KBiSe2 [R3m] was studied in PBEsol, where its electron effective mass equals 0.17 m_e.

Within PBEsol, YGe2TaO8 [I-4m2] (remark: doubtful) is found to have an electron effective mass of 1.53 m_e.